LDA run on wurtzite gallium monoarsenide (10-10), film 10.3 angstroms in thickness finished: electron affinity = 4.12 eV; vs experiment: GaAs (cubic, F-43m): electron affinity 4.07 eV